α-cristobalite SiO2(101) surface with 4.9 single silanol groups per nm², band of the O-H stretch of hydrogen-bonded OH bonded to Si (the higher in wavenumber of 2 such; one mode per cell) at the reacting site after the step Ge-O-H* + Hf(NMe2)4 → Ge-O-Hf(NMe2)3* + HNMe2 (earlier: GeCl4 binds at O-H and loses Cl as HCl, then H2O replaces the grafted group's Cl with OH, releasing HCl (three times)), simulation cell of 1.6 nm²
functional: PBEsol
remark: such values missed their lab check in r2SCAN+rVV10; the product may have lower forms
harmonic wavenumber: 3176 cm-1

α-aluminum oxide, N_O–Ga_Al complex, charge -1, C1 symmetry, local vibrational mode: the only one
functional: RPBE at r²SCAN's lattice
remark: its lab check passed, but had no case like this
harmonic wavenumber: 940 cm-1

Si0.5Ge0.5(100) with every dimer's Si capped by OH and its Ge by H, the OH groups on alternate sides of the row, gain peak (mostly the umbrella of CH3 bonded to Si) in the infrared difference spectrum (after less before, reacting groups only, field normal to the surface, 20 cm-1 line width) of the step O-H* + SiMe3(NMe2) → O-SiMe3* + HNMe2, simulation cell of 1.2 nm²
functional: r²SCAN+rVV10
remark: one random arrangement of the alloy; the product may have lower forms
harmonic wavenumber: 1273 cm-1

Ge(100)-2×1 saturated with one SH and one H per dimer (SH groups aligned on one side of the row), band of the bend of SH bonded to Ge (the higher in wavenumber of 2 such; one mode per cell) at the reacting site before the step S-H* + SiMe3(NMe2) → S-SiMe3* + HNMe2, simulation cell of 1.3 nm²
functional: rev-vdW-DF2
harmonic wavenumber: 710 cm-1

Ir(111) with no preadsorbed species, band of the rock of CH2 bonded to C and Ir (mixed with the rock of CH3 bonded to C; 2 modes per cell) at the reacting site after the step ZnEt* → Zn* + Et* (earlier: ZnEt2 dissociates at its bond to Et), simulation cell of 1.0 nm²
functional: r²SCAN+rVV10
remark: such values missed their lab check in r2SCAN+rVV10; noisy force constants; the product may have lower forms
harmonic wavenumber (intensity-weighted mean): 659 cm-1
harmonic wavenumber with D in place of H: 492 cm-1

bare β-Si3N4(0001), band of the antisymmetric deformation of CH3 bonded to two Si (the lower in wavenumber of 2 such; one mode per cell) at the reacting site after the step SiMe3(NMe2) → SiMe3* + NMe2*, 1.5 nm² cell
functional: rev-vdW-DF2
remark: such values missed their lab check in r2SCAN+rVV10; the product may have lower forms
harmonic wavenumber: 1287 cm-1

a-InGaZnO4 surface at a coverage of 6.9 OH/nm², band of the O-H stretch of OH bonded to Ga and In (one mode per cell) at the reacting site after the step O-H* + O-HfCl3* → (O)2HfCl2* + HCl (earlier: HfCl4 binds at O-H and loses Cl as HCl), simulation cell of 1.2 nm²
functional: rev-vdW-DF2
remark: such values missed their lab check in r2SCAN+rVV10; one small patch, and a learned potential made the glass; the product may have lower forms
harmonic wavenumber: 3659 cm-1

hydroxylated m-HfO2(-111) surface (OH coverage: 2.3 nm⁻² terminal, 2.3 nm⁻² bridging), band of the antisymmetric Hf-O stretch of O bonded to three Hf and Mo (mixed with the Mo-O stretch of O bonded to three Hf and Mo; the highest in wavenumber of 3 such; one mode per cell) at the reacting site after the step O-MoF5* + H2O → O-MoF4(OH)* + HF (earlier: MoF6 binds at O-H and loses F as HF), simulation cell of 1.3 nm²
functional: rev-vdW-DF2
remark: such values missed their lab check in r2SCAN+rVV10; other bonds also changed, which the equation doesn't show; the product may have lower forms; less sure, as it couples to atoms that were held
harmonic wavenumber: 554 cm-1

otherwise H-saturated Si(110) surface, band of the Si-H stretch of SiH bonded to three Si (4 modes per cell) at the reacting site after the step SnCl4(g) → SnCl3* + Cl* (at two bonded surface atoms (bare Si and bare Si)), simulation cell of 1.3 nm²
functional: rev-vdW-DF2
remark: the product may have lower forms
harmonic wavenumber (intensity-weighted mean): 2108 cm-1

zinc-blende ZnS(110) with 1 ML of H2S (one per surface Zn), one-third dissociated into SH and H, band of the scissor of SH2 bonded to Zn (3 modes per cell) at the reacting site before the step S-H* + SiMe3(NMe2) → S-SiMe3* + HNMe2, simulation cell of 1.2 nm²
functional: PBEsol
harmonic wavenumber (intensity-weighted mean): 1099 cm-1

zinc-blende GaP [F-43m], O on P's site next to O on P's site, charge +2, C2v symmetry, local vibrational mode: the 2nd highest of 6 found about its light atoms, shared by the defect's O and O
functional: r2SCAN
harmonic wavenumber: 427 cm-1
harmonic wavenumber (64-site cell, one k-point): 427 cm-1
harmonic wavenumber (¹⁸O in place of ¹⁶O at both of the defect's O): 410 cm-1

gallium(III) nitride, Mg_Ga defect, charge -1, C3v symmetry, local vibrational mode: the 2nd highest of 2, in a phonon gap
functional: RPBE at r²SCAN's lattice
remark: its lab check passed, but had no case like this
harmonic wavenumber: 360 cm-1

(OH + H)/AlN(10-10) at full coverage (one OH atop each surface Al, one H atop each surface N), band of the Al-O stretch of OH bonded to Al (mixed with the bend of OH bonded to Al; motion of the slab's own bonds; 4 modes per cell) at the reacting site before the step O-H* + HfCl4 → O-HfCl3* + HCl, simulation cell of 0.9 nm²
functional: PBEsol
harmonic wavenumber (intensity-weighted mean): 765 cm-1

hydroxylated (-111)-oriented monoclinic ZrO2 surface with 4.5 × 10¹⁴ bridging OH/cm², band of the bend of OH bonded to Hf and Zr (mixed with the bend of OH bonded to Zr; the 3rd highest in wavenumber of 3 such; one mode per cell) at the reacting site after the step O-HfCl3* + H2O → O-HfCl2(OH)* + HCl (earlier: HfCl4 binds at O-H and loses Cl as HCl), simulation cell of 1.3 nm²
functional: PBEsol
remark: such values missed their lab check in r2SCAN+rVV10; the product may have lower forms
harmonic wavenumber: 629 cm-1

bare Rh(111), band of the antisymmetric deformation of CH3 bonded to In (4 modes per cell) at the reacting site after the step InMe3 → InMe2* + Me*, 1.0 nm² cell
functional: r²SCAN+rVV10
remark: such values missed their lab check in r2SCAN+rVV10; the product may have lower forms
harmonic wavenumber (intensity-weighted mean): 1424 cm-1
harmonic wavenumber with D in place of H: 1034 cm-1

O/Ru(0001) at θ = 1/4 ML, hcp hollow sites, (2×2), gain peak (mostly the C-H stretch of CH bonded to two C and Ru) in the infrared difference spectrum (after less before, reacting groups only, field normal to the surface, 20 cm-1 line width) of the step RuCp2 → C10H9Ru* + H* (RuCp2 dissociates at a C-H bond of a ring), simulation cell of 1.0 nm²
functional: r²SCAN+rVV10
remark: such values missed their lab check in r2SCAN+rVV10; the product may have lower forms
harmonic wavenumber: 3231 cm-1